DFT results

DFT (r2SCAN) run on wurtzite GaN [P63mc], Ca on Ga's site next to interstitial H, charge 0, Cs symmetry, local vibrational mode: the 3rd highest of 4, a bend or wag of H across its bond to N finished: fraction of the mode's kinetic energy localized on the defect's H atom = 0.96, inclination to the c axis of the motion of the hydrogen atom in the defect = 87 deg
DFT (r2SCAN) run on diamond-cubic Ge [Fd-3m], In on Ge's site next to interstitial H, at the measured lattice, charge 0, Cs symmetry, local vibrational mode: the highest of 3, mainly a stretch of Ge-H (remark: the cell may be too small) finished: fraction of the mode's kinetic energy localized on the defect's H atom = 0.99, tilt of the defect H atom's oscillation direction away from ⟨111⟩ = 7 deg
DFT (r2SCAN) run on alpha-quartz SiO2, pair made of an arsenic dopant on a silicon site and a carbon dopant on a silicon site, charge +1, C1 symmetry, local vibrational mode: the highest of 2 finished: fraction of the mode's kinetic energy localized on the defect's C atom = 0.67, fractional contribution to the mode's kinetic energy from the larger contributor of 2 oxygen atoms 1.28 Å from the defect's carbon = 0.19, fraction of the mode's kinetic energy on an O atom 1.28 Å from the defect's C (smaller fraction of 2 such atoms) = 0.09, inclination to the c axis of the motion of the carbon atom in the defect = 53 deg
DFT (r2SCAN) run on diamond cubic Si [Fd-3m], Sn on Si's site next to interstitial N, charge -1, Cs symmetry, local vibrational mode: the 2nd highest of 3 finished: fraction of the mode's kinetic energy localized on the defect's N atom = 0.75, fraction of the mode's kinetic energy on a Si atom 1.75 Å from the defect's N atom = 0.18, fraction of the mode's kinetic energy on a Si atom 1.76 Å from the defect's N atom = 0.06, tilt of the defect N atom's oscillation direction away from ⟨100⟩ = 18 deg
DFT (r2SCAN) run on zinc blende InP [F-43m], pair made of a nitrogen dopant on a phosphorus site and an oxygen dopant on a phosphorus site, charge 0, Cs symmetry, local vibrational mode: the 5th highest of 6 finished: fraction of the mode's kinetic energy localized on the defect's O atom = 0.90, fractional contribution to the mode's kinetic energy from the larger contributor of 2 indium atoms 2.21 Å from the defect's oxygen = 0.02, fraction of the mode's kinetic energy on an In atom 2.21 Å from the defect's O (smaller fraction of 2 such atoms) = 0.02, tilt of the defect O atom's oscillation direction away from ⟨110⟩ = 1 deg
DFT (r2SCAN) run on hafnon (HfSiO4), pair made of a phosphorus dopant on a silicon site and an interstitial hydrogen atom, charge 0, Cs symmetry, local vibrational mode: the highest of 6, mainly a stretch of P-H finished: fraction of the mode's kinetic energy localized on the defect's H atom = 0.98, inclination to the c axis of the motion of the hydrogen atom in the defect = 61 deg
DFT (r2SCAN) run on 4H-SiC [P63mc], C on Si's site next to Cl on C's site, 4H polytype, charge +3, Cs symmetry, local vibrational mode: the highest of 4 (remark: may lie within the host's longitudinal optical band) finished: fraction of the mode's kinetic energy localized on the defect's C atom = 0.51, E_kin(atom)/E_kin(mode) for one C at 1.52 Å from the defect C = 0.14, E_kin(atom)/E_kin(mode) for one C at 1.53 Å from the defect C = 0.12, E_kin(atom)/E_kin(mode) for one C at 1.54 Å from the defect C = 0.06, inclination to the c axis of the motion of the carbon atom in the defect = 86 deg
DFT (r2SCAN) run on InGaZnO4 [P2/m], interstitial fluorine atom, Ga and Zn ordered in rows, charge -1, Cs symmetry, local vibrational mode: the highest of 3, mostly of atoms other than the defect's F finished: squared amplitude of the normalised mass-weighted eigenvector on one O atom at a distance of 2.35 Å from the defect F = 0.43, squared amplitude of the normalised mass-weighted eigenvector on one O atom at a distance of 2.36 Å from the defect F = 0.35, fraction of the mode's kinetic energy localized on the defect's F atom = 0.04
DFT (r2SCAN) run on β-Si3N4 [P63/m], C on N's site next to interstitial O, charge +2, C1 symmetry, local vibrational mode: the 2nd highest of 2, in a phonon gap (remark: may lie within the host's longitudinal optical band) finished: squared amplitude of the normalised mass-weighted eigenvector on one N atom at a distance of 1.47 Å from the defect C = 0.51, fraction of the mode's kinetic energy localized on the defect's O atom = 0.16, fraction of the mode's kinetic energy localized on the defect's C atom = 0.03, fraction of the mode's kinetic energy on a Si atom 1.79 Å from the defect's O atom = 0.03
DFT (r2SCAN) run on diamond (C), pair made of substitutional magnesium and an interstitial hydrogen atom, charge +1, Cs but nearly C3v symmetry, local vibrational mode: the only one, mainly a stretch of C-H finished: fraction of the mode's kinetic energy localized on the defect's H atom = 0.95, fraction of the mode's kinetic energy on a C atom 1.01 Å from the defect's H atom = 0.05, tilt of the defect H atom's oscillation direction away from ⟨111⟩ = 1 deg
DFT (r2SCAN) run on monoclinic HfO2 [P21/c], pair made of a carbon dopant on an oxygen site and a carbon dopant on an oxygen site, charge +2, at a 3-fold site of O, C1 symmetry, local vibrational mode: the only one, mainly a stretch of C-C finished: mode kinetic energy fraction on the second of the defect's two C atoms = 0.50, fraction of the mode's kinetic energy on one of the two C atoms of the defect = 0.50
DFT (r2SCAN) run on wurtzite AlN [P63mc], pair made of a missing aluminum atom and an interstitial hydrogen atom, charge 0, Cs symmetry, local vibrational mode: the 3rd highest of 3, a bend or wag of H across its bond to N (remark: the ground state's spin is unsure) finished: fraction of the mode's kinetic energy localized on the defect's H atom = 0.83, squared amplitude of the normalised mass-weighted eigenvector on one N atom at a distance of 1.03 Å from the defect H = 0.11, inclination to the c axis of the motion of the hydrogen atom in the defect = 27 deg
DFT (r2SCAN) run on ordered Hf0.5Zr0.5O2 [Pc], pair made of an interstitial hydrogen atom and an oxygen self-interstitial, polar orthorhombic phase, Hf and Zr in alternate (001) planes, charge -3, C1 symmetry, local vibrational mode: the 4th highest of 4, mostly of atoms other than the defect's H and O (remark: may lie within the host's longitudinal optical band) finished: fraction of the mode's kinetic energy on a nearby O atom = 0.38, mode kinetic energy fraction on O at 2.31 Å from the defect's O = 0.14, mode kinetic energy fraction on O at 2.37 Å from the defect's O = 0.08, fraction of the mode's kinetic energy localized on the defect's O atom = 0.08
DFT (r2SCAN) run on alpha-Al2O3 [R-3c], pair made of a carbon dopant on an oxygen site and a zirconium dopant on an aluminum site, charge -1, C1 symmetry, local vibrational mode: the highest of 2 finished: fraction of the mode's kinetic energy localized on the defect's C atom = 0.84, squared amplitude of the normalised mass-weighted eigenvector on one Al atom at a distance of 1.86 Å from the defect C = 0.06, inclination to the c axis of the motion of the carbon atom in the defect = 43 deg
DFT (r2SCAN) run on monoclinic Ga2O3, pair made of a carbon dopant on an oxygen site and a magnesium dopant on a gallium site, charge +2, at a 6-fold site of Ga and a 3-fold site of O, C1 symmetry, local vibrational mode: the 2nd highest of 2, mainly a stretch of O-C finished: fraction of the mode's kinetic energy localized on the defect's C atom = 0.66, squared amplitude of the normalised mass-weighted eigenvector on one O atom at a distance of 1.41 Å from the defect C = 0.25, squared amplitude of the normalised mass-weighted eigenvector on one O atom at a distance of 1.38 Å from the defect C = 0.05
DFT (r2SCAN) run on MgO [Fm-3m], pair made of a nitrogen dopant on an oxygen site and an interstitial hydrogen atom, charge 0, C3v symmetry, local vibrational mode: the 2nd highest of 2, a bend or wag of H across its bond to N, 2-fold degenerate finished: fraction of the mode's kinetic energy localized on the defect's H atom = 0.94